According to DFT (r2SCAN), a Ga atom (neighbours O at 1.82, 1.82 and 1.87 Å; nearest metal In at 2.97 Å; 1.96 Å from the defect) with the most spin in its sphere at an O vacancy (charge +1; the missing O was bonded to 2 In and 1 Ga; nearest metals In at 2.0 Å, Ga at 2.0 Å, In at 2.7 Å, Ga at 2.9 Å and Zn at 3.3 Å) in low-density a-InGaZnO₄ model with ρ = 5.53 g·cm⁻³ (remark: a learned potential made the glass; this form is never the stable one in HSE06) has a net s spin on the atom (in its PAW sphere) of 0.047 electrons, a net p spin on the atom (in its PAW sphere) of 0.075 electrons and a net d spin on the atom (in its PAW sphere) of 0.013 electrons.
At the r2SCAN+rVV10 level, a surface Ru atom (bonded to 6 Al and 4 Ru, and to 2 Si of the adsorbate; 0.1 Å above the adsorbate-free surface's top heavy atom) beside reacted Si2Cl6 (split into Cl3Si2 (on Ru) and 3 × Cl (on Al and Ru)) on bare RuAl(110) (coverage 1.00 per nm²) (remark: other products may be lower) shows a shortest bond length Ru-Al of 2.56 Å, a longest bond length Ru-Al of 2.71 Å, a shortest bond length Ru-Ru of 3.01 Å, a longest bond length Ru-Ru of 3.08 Å, a shortest bond length Ru-Si (to the adsorbate) of 2.22 Å and a longest bond length Ru-Si (to the adsorbate) of 2.32 Å.
According to DD-PBE0 on r2SCAN+rVV10 geometries, Zn-doped rutile TiO₂ with 1 Zn replacing Ti and 1 O vacancy per 8 formula units (stress-free Cm structure, most stable atomic arrangement found) (remark: not checked against measurements) has a calculated band gap of 3.64 eV.
At the ωB97M-V/SMD//B3LYP-D4 level, the aqueous cleavage of the Si-O bond of Si(OH)-O at a corner of the prism Si6O9, on the edge between its two triangles, whose other corners bear H (a cluster model of SiO2) by HF (microsolvated by 3 extra waters, 1 mol/L etchant, associative route) (remark: this method missed its lab check) shows a gas-phase electronic part of the Gibbs energy barrier at 25 °C of -8.1 kJ/mol, a continuum solvation part of the Gibbs energy barrier at 25 °C of 8.4 kJ/mol, a zero-point part of the Gibbs energy barrier at 25 °C of 5.0 kJ/mol, a thermal enthalpy part of the Gibbs energy barrier at 25 °C of -0.9 kJ/mol and an entropic (-TΔS) part of the Gibbs energy barrier at 25 °C of 55.8 kJ/mol.